Relaxed structures from a DFT study of these cases:
- a 2-atom Mn cluster on bare GaAs(110)
- a single Mn adatom on bare GaAs(110)
- a 3-atom Mn cluster on bare GaAs(110)
- a 4-atom Mn cluster on bare GaAs(110)
- a 5-atom Mn cluster on bare GaAs(110)
- a 6-atom Mn cluster on bare GaAs(110)

They can include metastable forms and reference structures, such as a clean host or a free molecule. Learned potentials proposed many of the starting structures, and made any amorphous part.

A slab (As30Ga30Mn, net moment 5 μB), relaxed in r2SCAN+rVV10 with the first 24 atoms held:
61
Lattice="11.9803 0 0 0 11.2952 0 0 0 27" pbc="T T F"
As 1.997 1.584 2
As 5.99 1.584 2
As 9.984 1.584 2
As 1.997 7.231 2
As 5.99 7.231 2
As 9.984 7.231 2
Ga 0 0.396 2.671
Ga 3.993 0.396 2.671
Ga 7.987 0.396 2.671
Ga 0 6.044 2.671
Ga 3.993 6.044 2.671
Ga 7.987 6.044 2.671
Ga 1.997 2.787 4.159
Ga 5.99 2.787 4.159
Ga 9.984 2.787 4.159
As 0 4.21 4.238
As 3.993 4.21 4.238
As 7.987 4.21 4.238
Ga 1.997 8.434 4.159
Ga 5.99 8.434 4.159
Ga 9.984 8.434 4.159
As 0 9.858 4.238
As 3.993 9.858 4.238
As 7.987 9.858 4.238
Ga 0.001 0.019 6.222
As 2.011 1.431 6.231
As 5.991 1.446 6.247
As 9.972 1.432 6.232
Ga 0.002 5.631 6.226
Ga 4.004 5.642 6.237
Ga 7.98 5.642 6.237
As 1.999 7.062 6.215
As 5.992 7.089 6.24
As 9.985 7.061 6.216
Ga 4 11.291 6.242
Ga 7.983 11.291 6.243
As 0.001 4.109 8.165
As 3.966 4.218 8.24
As 8.015 4.215 8.238
Ga 1.946 8.494 8.209
Ga 10.037 8.493 8.21
As 0.001 9.97 8.247
Ga 5.991 2.811 8.331
Ga 5.99 8.482 8.285
As 3.978 9.88 8.261
As 8.004 9.879 8.262
Ga 2 2.697 8.36
Ga 9.982 2.697 8.361
Ga 11.979 5.909 9.704
Ga 3.963 0.434 9.849
Ga 8.018 0.433 9.849
Ga 4.054 6.055 9.796
Ga 7.92 6.05 9.796
Ga 0 0.063 10.425
As 1.938 7.183 10.371
As 10.039 7.179 10.372
As 1.973 1.579 10.52
As 5.99 1.596 10.47
As 10.008 1.58 10.518
As 5.989 7.311 10.496
Mn 11.975 8.92 11.013

A slab (As30Ga30Mn, net moment 5 μB), relaxed in PBEsol with the first 24 atoms held:
61
Lattice="11.9803 0 0 0 11.2952 0 0 0 27" pbc="T T F"
As 1.997 1.584 2
As 5.99 1.584 2
As 9.984 1.584 2
As 1.997 7.231 2
As 5.99 7.231 2
As 9.984 7.231 2
Ga 0 0.396 2.671
Ga 3.993 0.396 2.671
Ga 7.987 0.396 2.671
Ga 0 6.044 2.671
Ga 3.993 6.044 2.671
Ga 7.987 6.044 2.671
Ga 1.997 2.787 4.159
Ga 5.99 2.787 4.159
Ga 9.984 2.787 4.159
As 0 4.21 4.238
As 3.993 4.21 4.238
As 7.987 4.21 4.238
Ga 1.997 8.434 4.159
Ga 5.99 8.434 4.159
Ga 9.984 8.434 4.159
As 0 9.858 4.238
As 3.993 9.858 4.238
As 7.987 9.858 4.238
Ga 0 0.043 6.202
As 2.016 1.443 6.242
As 9.965 1.443 6.243
Ga 0 5.63 6.234
Ga 4.004 5.644 6.24
Ga 7.976 5.644 6.24
As 1.996 7.063 6.219
As 5.99 7.097 6.245
As 9.984 7.063 6.219
Ga 3.999 11.291 6.247
Ga 7.981 11.291 6.247
As 5.99 1.451 6.252
As 0 4.114 8.181
As 3.964 4.214 8.243
As 8.017 4.214 8.243
Ga 1.949 8.48 8.225
Ga 10.031 8.48 8.225
As 0 9.98 8.241
Ga 5.99 2.808 8.344
Ga 5.99 8.486 8.293
As 3.973 9.886 8.272
As 8.007 9.886 8.272
Ga 1.996 2.693 8.385
Ga 9.985 2.694 8.385
Ga 0 5.924 9.731
Ga 4.067 6.075 9.777
Ga 7.914 6.075 9.777
Ga 3.959 0.449 9.856
Ga 8.02 0.449 9.857
As 1.948 7.195 10.415
As 10.032 7.196 10.415
Ga 0 0.064 10.467
As 5.99 1.609 10.494
As 5.99 7.338 10.512
As 1.97 1.593 10.554
As 10.01 1.593 10.555
Mn 0.001 8.886 10.643

A slab (As30Ga30Mn, net moment 5 μB), relaxed in rev-vdW-DF2 with the first 24 atoms held:
61
Lattice="11.9803 0 0 0 11.2952 0 0 0 27" pbc="T T F"
As 1.997 1.584 2
As 5.99 1.584 2
As 9.984 1.584 2
As 1.997 7.231 2
As 5.99 7.231 2
As 9.984 7.231 2
Ga 0 0.396 2.671
Ga 3.993 0.396 2.671
Ga 7.987 0.396 2.671
Ga 0 6.044 2.671
Ga 3.993 6.044 2.671
Ga 7.987 6.044 2.671
Ga 1.997 2.787 4.159
Ga 5.99 2.787 4.159
Ga 9.984 2.787 4.159
As 0 4.21 4.238
As 3.993 4.21 4.238
As 7.987 4.21 4.238
Ga 1.997 8.434 4.159
Ga 5.99 8.434 4.159
Ga 9.984 8.434 4.159
As 0 9.858 4.238
As 3.993 9.858 4.238
As 7.987 9.858 4.238
Ga 0 0.008 6.261
As 2.012 1.441 6.28
As 9.969 1.441 6.28
As 5.99 1.453 6.292
Ga 0 5.627 6.264
Ga 4.006 5.639 6.276
Ga 7.974 5.639 6.276
As 1.997 7.076 6.26
As 5.99 7.111 6.288
As 9.984 7.076 6.26
Ga 3.999 11.276 6.289
Ga 7.981 11.277 6.288
As 0 4.118 8.234
As 3.962 4.217 8.305
As 8.018 4.217 8.305
Ga 1.941 8.47 8.315
Ga 10.039 8.47 8.315
Ga 5.99 2.792 8.422
Ga 5.99 8.477 8.387
As 3.97 9.895 8.355
As 8.01 9.895 8.355
As 0 9.996 8.364
Ga 1.992 2.678 8.456
Ga 9.988 2.678 8.456
Ga 0 5.886 9.862
Ga 4.073 6.039 9.921
Ga 7.909 6.039 9.921
Ga 3.958 0.441 10.006
Ga 8.022 0.441 10.006
As 1.947 7.189 10.543
As 10.034 7.19 10.543
Ga 0 0.094 10.643
As 5.99 1.638 10.632
As 1.976 1.649 10.688
As 10.004 1.649 10.689
As 5.991 7.342 10.655
Mn 0.002 8.906 10.886

A slab (As30Ga30Mn2), relaxed in r2SCAN+rVV10 with the first 24 atoms held:
62
Lattice="11.9803 0 0 0 11.2952 0 0 0 27" pbc="T T F"
As 1.997 1.584 2
As 5.99 1.584 2
As 9.984 1.584 2
As 1.997 7.231 2
As 5.99 7.231 2
As 9.984 7.231 2
Ga 0 0.396 2.671
Ga 3.993 0.396 2.671
Ga 7.987 0.396 2.671
Ga 0 6.044 2.671
Ga 3.993 6.044 2.671
Ga 7.987 6.044 2.671
Ga 1.997 2.787 4.159
Ga 5.99 2.787 4.159
Ga 9.984 2.787 4.159
As 0 4.21 4.238
As 3.993 4.21 4.238
As 7.987 4.21 4.238
Ga 1.997 8.434 4.159
Ga 5.99 8.434 4.159
Ga 9.984 8.434 4.159
As 0 9.858 4.238
As 3.993 9.858 4.238
As 7.987 9.858 4.238
As 10 1.32 6.131
As 1.985 1.382 6.194
As 5.996 1.425 6.244
Ga 0.025 5.69 6.203
Ga 4.002 5.663 6.24
Ga 7.982 5.696 6.206
As 9.987 7.087 6.238
Ga 3.997 11.285 6.243
As 2.018 7.115 6.25
As 5.99 7.133 6.258
Ga 0.025 11.177 6.311
Ga 7.97 11.246 6.271
Ga 10.096 2.708 8.066
Ga 1.974 2.706 8.246
As 3.958 4.217 8.229
As 8.005 4.213 8.178
As 0.04 4.258 8.174
Ga 5.975 2.821 8.284
Ga 5.982 8.548 8.319
As 3.941 9.908 8.276
As 8.065 9.886 8.335
Ga 1.898 8.443 8.353
Ga 10.074 8.35 8.359
As 11.941 9.924 8.402
Ga 4.091 0.455 9.842
Ga 7.972 0.534 9.824
Ga 3.954 6.062 9.794
Ga 7.86 6.102 9.754
Mn 9.918 4.351 10.197
As 1.939 1.379 10.336
As 10.035 1.766 10.358
Ga 0.249 5.584 10.425
As 6.008 1.724 10.518
As 10.006 6.997 10.505
As 2.007 7.259 10.513
As 5.933 7.288 10.454
Ga 11.933 10.946 10.842
Mn 0.292 3.1 10.932

A slab (As30Ga30Mn2), relaxed in r2SCAN+rVV10 with the first 24 atoms held:
62
Lattice="11.9803 0 0 0 11.2952 0 0 0 27" pbc="T T F"
As 1.997 1.584 2
As 5.99 1.584 2
As 9.984 1.584 2
As 1.997 7.231 2
As 5.99 7.231 2
As 9.984 7.231 2
Ga 0 0.396 2.671
Ga 3.993 0.396 2.671
Ga 7.987 0.396 2.671
Ga 0 6.044 2.671
Ga 3.993 6.044 2.671
Ga 7.987 6.044 2.671
Ga 1.997 2.787 4.159
Ga 5.99 2.787 4.159
Ga 9.984 2.787 4.159
As 0 4.21 4.238
As 3.993 4.21 4.238
As 7.987 4.21 4.238
Ga 1.997 8.434 4.159
Ga 5.99 8.434 4.159
Ga 9.984 8.434 4.159
As 0 9.858 4.238
As 3.993 9.858 4.238
As 7.987 9.858 4.238
Ga 0.021 0.04 6.211
Ga 4.011 0 6.247
As 2.025 1.448 6.247
As 9.978 1.424 6.223
Ga 0.012 5.631 6.229
Ga 4.011 5.625 6.248
Ga 7.97 5.625 6.247
As 9.982 7.042 6.202
As 2.011 7.054 6.205
As 5.991 7.082 6.241
Ga 7.979 11.291 6.242
As 5.998 1.451 6.251
Ga 9.967 8.522 8.146
As 11.954 4.137 8.182
Ga 1.98 8.493 8.179
As 11.974 9.947 8.224
Ga 9.97 2.672 8.348
As 3.98 4.191 8.256
As 8.005 4.188 8.251
Ga 6.032 8.501 8.266
As 3.996 9.887 8.27
As 7.986 9.959 8.269
Ga 1.978 2.719 8.386
Ga 6.003 2.739 8.383
Ga 11.972 5.953 9.713
Ga 4.124 6.042 9.774
Ga 7.919 6.052 9.78
Ga 3.954 0.418 9.896
Ga 7.907 0.111 10.351
Ga 11.889 0.153 10.361
As 1.99 7.154 10.354
As 10.014 7.256 10.359
As 1.935 1.552 10.539
As 5.959 1.578 10.538
As 9.932 1.606 10.498
As 6.01 7.335 10.493
Mn 0.246 8.955 10.811
Mn 9.703 9.953 11.313

A slab (As30Ga30Mn2), relaxed in r2SCAN+rVV10 with the first 24 atoms held:
62
Lattice="11.9803 0 0 0 11.2952 0 0 0 27" pbc="T T F"
As 1.997 1.584 2
As 5.99 1.584 2
As 9.984 1.584 2
As 1.997 7.231 2
As 5.99 7.231 2
As 9.984 7.231 2
Ga 0 0.396 2.671
Ga 3.993 0.396 2.671
Ga 7.987 0.396 2.671
Ga 0 6.044 2.671
Ga 3.993 6.044 2.671
Ga 7.987 6.044 2.671
Ga 1.997 2.787 4.159
Ga 5.99 2.787 4.159
Ga 9.984 2.787 4.159
As 0 4.21 4.238
As 3.993 4.21 4.238
As 7.987 4.21 4.238
Ga 1.997 8.434 4.159
Ga 5.99 8.434 4.159
Ga 9.984 8.434 4.159
As 0 9.858 4.238
As 3.993 9.858 4.238
As 7.987 9.858 4.238
Ga 7.986 0.032 6.216
As 5.972 1.432 6.235
As 10.01 1.416 6.222
Ga 0.011 5.637 6.241
Ga 3.978 5.634 6.243
Ga 7.975 5.638 6.222
As 1.996 7.085 6.238
As 5.978 7.064 6.213
As 9.981 7.056 6.211
Ga 0.027 11.283 6.247
Ga 3.985 11.287 6.246
As 2.003 1.452 6.252
As 7.986 4.107 8.146
Ga 6.026 8.49 8.208
Ga 9.994 8.499 8.194
As 7.993 9.943 8.229
Ga 5.972 2.721 8.349
Ga 10.002 2.71 8.314
As 4.003 4.224 8.26
As 11.972 4.21 8.25
Ga 1.973 8.491 8.272
As 0.001 9.928 8.264
As 3.999 9.883 8.269
Ga 1.99 2.759 8.374
Ga 8.003 5.903 9.685
Ga 0.104 6.053 9.8
Ga 3.956 6.079 9.804
Ga 3.966 0.427 9.876
Ga 0.037 0.098 10.272
Ga 7.894 0.15 10.315
As 6.09 7.205 10.38
As 9.949 7.164 10.353
As 1.963 1.578 10.521
As 5.954 1.608 10.52
As 9.916 1.636 10.473
As 2.017 7.335 10.499
Mn 8.1 8.939 10.884
Mn 10.067 10.66 11.659

A slab (As30Ga30Mn2), relaxed in r2SCAN+rVV10 with the first 24 atoms held:
62
Lattice="11.9803 0 0 0 11.2952 0 0 0 27" pbc="T T F"
As 1.997 1.584 2
As 5.99 1.584 2
As 9.984 1.584 2
As 1.997 7.231 2
As 5.99 7.231 2
As 9.984 7.231 2
Ga 0 0.396 2.671
Ga 3.993 0.396 2.671
Ga 7.987 0.396 2.671
Ga 0 6.044 2.671
Ga 3.993 6.044 2.671
Ga 7.987 6.044 2.671
Ga 1.997 2.787 4.159
Ga 5.99 2.787 4.159
Ga 9.984 2.787 4.159
As 0 4.21 4.238
As 3.993 4.21 4.238
As 7.987 4.21 4.238
Ga 1.997 8.434 4.159
Ga 5.99 8.434 4.159
Ga 9.984 8.434 4.159
As 0 9.858 4.238
As 3.993 9.858 4.238
As 7.987 9.858 4.238
As 9.988 1.315 6.124
As 1.971 1.385 6.198
As 5.985 1.428 6.242
Ga 0.017 5.686 6.206
Ga 3.992 5.66 6.242
Ga 7.974 5.698 6.204
As 9.98 7.087 6.236
Ga 3.984 11.288 6.241
As 2.007 7.111 6.25
As 5.983 7.131 6.257
Ga 0.016 11.174 6.313
Ga 7.955 11.247 6.268
Ga 10.088 2.692 8.065
As 3.952 4.211 8.232
As 8.001 4.225 8.18
As 0.029 4.257 8.191
Ga 1.97 2.696 8.259
Ga 5.974 2.823 8.285
Ga 5.987 8.548 8.314
As 3.945 9.895 8.262
As 8.068 9.895 8.331
Ga 1.894 8.448 8.351
Ga 10.076 8.356 8.354
As 11.941 9.929 8.405
Ga 4.101 0.442 9.823
Ga 7.979 0.536 9.825
Ga 3.956 6.061 9.793
Ga 7.861 6.113 9.764
Mn 9.938 4.385 10.128
As 1.96 1.37 10.346
As 10.028 1.783 10.369
As 6.011 1.716 10.512
Ga 0.261 5.61 10.478
As 10.008 7.014 10.499
As 2.023 7.281 10.514
As 5.931 7.297 10.452
Mn 0.298 3.099 10.86
Ga 11.939 10.953 10.857

A slab (As30Ga30Mn2), relaxed in r2SCAN+rVV10 with the first 24 atoms held:
62
Lattice="11.9803 0 0 0 11.2952 0 0 0 27" pbc="T T F"
As 1.997 1.584 2
As 5.99 1.584 2
As 9.984 1.584 2
As 1.997 7.231 2
As 5.99 7.231 2
As 9.984 7.231 2
Ga 0 0.396 2.671
Ga 3.993 0.396 2.671
Ga 7.987 0.396 2.671
Ga 0 6.044 2.671
Ga 3.993 6.044 2.671
Ga 7.987 6.044 2.671
Ga 1.997 2.787 4.159
Ga 5.99 2.787 4.159
Ga 9.984 2.787 4.159
As 0 4.21 4.238
As 3.993 4.21 4.238
As 7.987 4.21 4.238
Ga 1.997 8.434 4.159
Ga 5.99 8.434 4.159
Ga 9.984 8.434 4.159
As 0 9.858 4.238
As 3.993 9.858 4.238
As 7.987 9.858 4.238
As 1.997 1.372 6.178
As 6.011 1.437 6.234
As 9.964 1.437 6.234
Ga 4.048 5.634 6.233
Ga 7.986 5.647 6.248
Ga 11.924 5.634 6.233
Ga 4.03 11.288 6.235
Ga 11.944 11.287 6.236
As 1.996 7.096 6.254
As 6 7.102 6.254
As 9.974 7.102 6.254
Ga 7.987 11.25 6.273
Ga 1.996 2.788 8.149
As 4.032 9.882 8.243
As 11.94 9.882 8.244
Ga 6.027 2.796 8.301
Ga 9.947 2.797 8.3
As 4.019 4.255 8.268
As 7.987 4.274 8.282
As 11.955 4.256 8.269
As 7.986 9.793 8.273
Ga 5.968 8.342 8.418
Ga 10.005 8.342 8.418
Ga 1.996 8.557 8.394
Mn 1.998 5.791 8.498
Ga 4.077 0.435 9.788
Ga 7.987 0.376 9.785
Ga 11.897 0.435 9.788
Ga 7.987 6.077 9.958
As 1.997 1.581 10.357
As 6.029 1.636 10.488
As 9.945 1.636 10.488
As 1.997 7.253 10.457
Ga 4.037 5.57 10.634
Ga 11.937 5.571 10.634
As 5.939 7.173 10.569
As 10.034 7.173 10.569
Mn 1.997 4.097 11.198

A slab (As30Ga30Mn2), relaxed in PBEsol with the first 24 atoms held:
62
Lattice="11.9803 0 0 0 11.2952 0 0 0 27" pbc="T T F"
As 1.997 1.584 2
As 5.99 1.584 2
As 9.984 1.584 2
As 1.997 7.231 2
As 5.99 7.231 2
As 9.984 7.231 2
Ga 0 0.396 2.671
Ga 3.993 0.396 2.671
Ga 7.987 0.396 2.671
Ga 0 6.044 2.671
Ga 3.993 6.044 2.671
Ga 7.987 6.044 2.671
Ga 1.997 2.787 4.159
Ga 5.99 2.787 4.159
Ga 9.984 2.787 4.159
As 0 4.21 4.238
As 3.993 4.21 4.238
As 7.987 4.21 4.238
Ga 1.997 8.434 4.159
Ga 5.99 8.434 4.159
Ga 9.984 8.434 4.159
As 0 9.858 4.238
As 3.993 9.858 4.238
As 7.987 9.858 4.238
Ga 7.996 0.05 6.207
As 5.977 1.444 6.243
As 10.023 1.43 6.234
Ga 0.004 5.641 6.244
Ga 3.973 5.631 6.248
Ga 7.97 5.627 6.237
As 1.993 7.085 6.238
As 5.973 7.061 6.219
As 9.97 7.057 6.218
Ga 0.038 11.294 6.237
Ga 3.992 11.293 6.246
As 2.013 1.464 6.26
As 7.995 4.1 8.178
Ga 6.03 8.481 8.222
Ga 9.992 8.501 8.203
As 0.001 9.926 8.244
As 7.981 9.954 8.221
As 4.003 4.235 8.28
As 11.976 4.221 8.266
Ga 1.98 8.488 8.27
As 3.999 9.886 8.267
Ga 5.964 2.724 8.366
Ga 10.018 2.699 8.351
Ga 1.99 2.763 8.395
Ga 8.018 5.933 9.701
Ga 0.153 6.09 9.795
Ga 4.005 6.124 9.81
Ga 3.914 0.434 9.867
Ga 11.973 0.083 10.246
Ga 7.76 0.111 10.34
As 9.984 7.18 10.382
As 6.133 7.266 10.423
As 1.908 1.573 10.547
As 5.888 1.63 10.547
As 9.819 1.616 10.523
As 2.051 7.379 10.514
Mn 8.254 8.945 10.708
Mn 9.94 10.649 11.438

A slab (As30Ga30Mn2), relaxed in rev-vdW-DF2 with the first 24 atoms held:
62
Lattice="11.9803 0 0 0 11.2952 0 0 0 27" pbc="T T F"
As 1.997 1.584 2
As 5.99 1.584 2
As 9.984 1.584 2
As 1.997 7.231 2
As 5.99 7.231 2
As 9.984 7.231 2
Ga 0 0.396 2.671
Ga 3.993 0.396 2.671
Ga 7.987 0.396 2.671
Ga 0 6.044 2.671
Ga 3.993 6.044 2.671
Ga 7.987 6.044 2.671
Ga 1.997 2.787 4.159
Ga 5.99 2.787 4.159
Ga 9.984 2.787 4.159
As 0 4.21 4.238
As 3.993 4.21 4.238
As 7.987 4.21 4.238
Ga 1.997 8.434 4.159
Ga 5.99 8.434 4.159
Ga 9.984 8.434 4.159
As 0 9.858 4.238
As 3.993 9.858 4.238
As 7.987 9.858 4.238
Ga 7.994 0.021 6.261
As 5.977 1.443 6.28
As 10.019 1.43 6.272
As 2.01 1.465 6.297
Ga 0.005 5.635 6.28
Ga 3.974 5.626 6.285
Ga 7.97 5.623 6.268
As 1.994 7.098 6.281
As 5.975 7.076 6.263
As 9.97 7.068 6.257
Ga 0.035 11.276 6.28
Ga 3.99 11.277 6.287
As 7.994 4.103 8.231
As 3.998 4.239 8.342
As 11.973 4.222 8.329
Ga 6.04 8.47 8.318
Ga 9.988 8.482 8.294
As 11.978 9.931 8.329
As 7.988 9.968 8.335
Ga 5.962 2.713 8.435
Ga 10.015 2.679 8.43
Ga 1.98 8.476 8.363
As 4.003 9.893 8.35
Ga 1.986 2.745 8.471
Ga 8.007 5.891 9.835
Ga 0.153 6.052 9.939
Ga 3.918 0.425 10.013
Ga 3.997 6.092 9.952
Ga 11.975 0.065 10.386
Ga 7.772 0.139 10.488
As 9.974 7.165 10.508
As 6.127 7.261 10.559
As 1.904 1.598 10.676
As 5.888 1.676 10.674
As 9.838 1.668 10.666
As 2.045 7.382 10.656
Mn 8.258 8.967 10.941
Mn 9.954 10.702 11.676

A slab (As30Ga30Mn2), relaxed in PBEsol with the first 24 atoms held:
62
Lattice="11.9803 0 0 0 11.2952 0 0 0 27" pbc="T T F"
As 1.997 1.584 2
As 5.99 1.584 2
As 9.984 1.584 2
As 1.997 7.231 2
As 5.99 7.231 2
As 9.984 7.231 2
Ga 0 0.396 2.671
Ga 3.993 0.396 2.671
Ga 7.987 0.396 2.671
Ga 0 6.044 2.671
Ga 3.993 6.044 2.671
Ga 7.987 6.044 2.671
Ga 1.997 2.787 4.159
Ga 5.99 2.787 4.159
Ga 9.984 2.787 4.159
As 0 4.21 4.238
As 3.993 4.21 4.238
As 7.987 4.21 4.238
Ga 1.997 8.434 4.159
Ga 5.99 8.434 4.159
Ga 9.984 8.434 4.159
As 0 9.858 4.238
As 3.993 9.858 4.238
As 7.987 9.858 4.238
As 1.997 1.359 6.169
As 6.006 1.441 6.239
As 9.967 1.441 6.239
Ga 4.039 5.644 6.233
Ga 11.934 5.644 6.234
Ga 7.987 5.656 6.246
As 1.997 7.095 6.249
Ga 4.033 11.276 6.249
Ga 11.94 11.276 6.249
As 5.998 7.11 6.262
As 9.975 7.11 6.262
Ga 7.987 11.256 6.278
Ga 1.997 2.784 8.131
Ga 6.021 2.8 8.305
Ga 9.953 2.8 8.305
As 4 4.272 8.276
As 7.987 4.28 8.282
As 11.973 4.272 8.276
As 7.987 9.801 8.285
As 4.019 9.87 8.269
As 11.955 9.87 8.269
Ga 5.97 8.346 8.428
Ga 10.004 8.346 8.428
Ga 1.997 8.502 8.404
Mn 1.997 5.821 8.487
Ga 7.987 0.408 9.778
Ga 4.072 0.467 9.778
Ga 11.902 0.467 9.778
Ga 7.987 6.087 9.947
As 1.997 1.627 10.38
As 6.025 1.665 10.504
As 9.948 1.665 10.504
As 1.997 7.144 10.483
Ga 4.089 5.547 10.614
Ga 11.884 5.548 10.614
As 5.948 7.189 10.594
As 10.025 7.189 10.594
Mn 1.997 4.168 10.743

A slab (As30Ga30Mn2), relaxed in rev-vdW-DF2 with the first 24 atoms held:
62
Lattice="11.9803 0 0 0 11.2952 0 0 0 27" pbc="T T F"
As 1.997 1.584 2
As 5.99 1.584 2
As 9.984 1.584 2
As 1.997 7.231 2
As 5.99 7.231 2
As 9.984 7.231 2
Ga 0 0.396 2.671
Ga 3.993 0.396 2.671
Ga 7.987 0.396 2.671
Ga 0 6.044 2.671
Ga 3.993 6.044 2.671
Ga 7.987 6.044 2.671
Ga 1.997 2.787 4.159
Ga 5.99 2.787 4.159
Ga 9.984 2.787 4.159
As 0 4.21 4.238
As 3.993 4.21 4.238
As 7.987 4.21 4.238
Ga 1.997 8.434 4.159
Ga 5.99 8.434 4.159
Ga 9.984 8.434 4.159
As 0 9.858 4.238
As 3.993 9.858 4.238
As 7.987 9.858 4.238
As 1.996 1.375 6.211
As 6.009 1.457 6.283
As 9.964 1.458 6.284
Ga 4.038 5.626 6.276
Ga 7.987 5.642 6.286
Ga 11.937 5.626 6.276
As 1.997 7.092 6.314
As 5.998 7.113 6.298
As 9.976 7.113 6.298
Ga 4.036 11.278 6.277
Ga 7.987 11.25 6.312
Ga 11.938 11.278 6.277
Ga 1.997 2.777 8.22
As 7.987 9.808 8.347
As 4.028 9.886 8.324
As 11.945 9.887 8.324
Ga 6.022 2.791 8.401
Ga 9.952 2.792 8.401
As 4.003 4.283 8.352
As 7.987 4.297 8.368
As 11.971 4.284 8.354
Ga 5.968 8.335 8.5
Ga 10.005 8.335 8.5
Ga 1.996 8.523 8.489
Mn 1.997 5.837 8.672
Ga 4.085 0.438 9.919
Ga 7.987 0.38 9.921
Ga 11.889 0.438 9.919
Ga 7.986 6.089 10.098
As 1.997 1.609 10.504
As 6.031 1.674 10.648
As 9.943 1.674 10.648
As 1.995 7.236 10.63
As 5.947 7.243 10.728
As 10.024 7.244 10.728
Ga 4.1 5.557 10.783
Ga 11.871 5.557 10.786
Mn 1.995 4.155 10.939

A slab (As30Ga30Mn3, net moment 5 μB), relaxed in r2SCAN+rVV10 with the first 24 atoms held:
63
Lattice="11.9803 0 0 0 11.2952 0 0 0 27" pbc="T T F"
As 1.997 1.584 2
As 5.99 1.584 2
As 9.984 1.584 2
As 1.997 7.231 2
As 5.99 7.231 2
As 9.984 7.231 2
Ga 0 0.396 2.671
Ga 3.993 0.396 2.671
Ga 7.987 0.396 2.671
Ga 0 6.044 2.671
Ga 3.993 6.044 2.671
Ga 7.987 6.044 2.671
Ga 1.997 2.787 4.159
Ga 5.99 2.787 4.159
Ga 9.984 2.787 4.159
As 0 4.21 4.238
As 3.993 4.21 4.238
As 7.987 4.21 4.238
Ga 1.997 8.434 4.159
Ga 5.99 8.434 4.159
Ga 9.984 8.434 4.159
As 0 9.858 4.238
As 3.993 9.858 4.238
As 7.987 9.858 4.238
As 2.008 1.409 6.217
As 6.003 1.397 6.199
As 9.975 1.388 6.201
Ga 4.004 5.641 6.248
Ga 0.037 5.7 6.202
Ga 7.961 5.684 6.201
As 9.985 7.064 6.219
Ga 0.005 11.283 6.232
As 2.033 7.117 6.252
As 5.973 7.112 6.257
Ga 7.98 11.226 6.297
Ga 4.006 11.274 6.251
Ga 6.01 2.732 8.245
Ga 10.005 2.824 8.18
Ga 1.986 2.851 8.2
As 7.971 4.237 8.185
As 0.01 4.297 8.198
As 11.933 9.78 8.189
As 4.023 4.212 8.26
Ga 9.853 8.419 8.256
As 4.009 9.904 8.301
Ga 2.013 8.428 8.368
Ga 6.07 8.46 8.355
As 7.989 9.96 8.365
Ga 11.97 0.299 9.726
Ga 4.004 6.059 9.845
Ga 4.035 0.484 9.855
Ga 0.069 5.817 10.223
Ga 7.922 5.796 10.18
As 6.123 1.49 10.388
As 1.915 1.584 10.404
As 10.025 1.601 10.377
As 9.975 7.242 10.415
As 2.017 7.24 10.514
As 5.993 7.238 10.498
Mn 7.932 3.197 10.775
Mn 11.914 3.237 10.875
Ga 7.985 10.85 10.856
Mn 9.981 4.975 11.553

A slab (As30Ga30Mn3, net moment 5 μB), relaxed in r2SCAN+rVV10 with the first 24 atoms held:
63
Lattice="11.9803 0 0 0 11.2952 0 0 0 27" pbc="T T F"
As 1.997 1.584 2
As 5.99 1.584 2
As 9.984 1.584 2
As 1.997 7.231 2
As 5.99 7.231 2
As 9.984 7.231 2
Ga 0 0.396 2.671
Ga 3.993 0.396 2.671
Ga 7.987 0.396 2.671
Ga 0 6.044 2.671
Ga 3.993 6.044 2.671
Ga 7.987 6.044 2.671
Ga 1.997 2.787 4.159
Ga 5.99 2.787 4.159
Ga 9.984 2.787 4.159
As 0 4.21 4.238
As 3.993 4.21 4.238
As 7.987 4.21 4.238
Ga 1.997 8.434 4.159
Ga 5.99 8.434 4.159
Ga 9.984 8.434 4.159
As 0 9.858 4.238
As 3.993 9.858 4.238
As 7.987 9.858 4.238
As 2.021 1.408 6.222
As 5.963 1.409 6.221
As 9.982 1.388 6.192
Ga 3.992 5.628 6.248
Ga 0.021 5.696 6.202
Ga 7.964 5.696 6.202
As 2.021 7.099 6.247
As 5.963 7.098 6.246
As 9.983 7.083 6.223
Ga 0.027 11.286 6.229
Ga 7.958 11.287 6.229
Ga 3.992 11.215 6.312
Ga 9.983 2.866 8.127
As 0.021 4.276 8.188
As 7.966 4.277 8.19
As 0.039 9.801 8.196
As 7.948 9.802 8.196
Ga 1.986 2.779 8.261
Ga 6.001 2.779 8.261
As 3.993 4.205 8.268
Ga 2.118 8.438 8.342
Ga 5.869 8.438 8.341
Ga 9.983 8.432 8.273
As 3.994 10.008 8.42
Ga 0.119 0.327 9.734
Ga 7.866 0.327 9.735
Ga 3.994 6.042 9.862
Ga 0.054 5.827 10.181
Ga 7.933 5.828 10.184
As 9.983 1.466 10.266
As 9.985 7.294 10.43
As 1.922 1.663 10.478
As 6.064 1.664 10.479
As 2.006 7.235 10.498
As 5.981 7.235 10.497
Mn 8.06 3.242 10.847
Mn 11.905 3.24 10.848
Ga 3.994 11.044 10.958
Mn 9.984 5.073 11.621
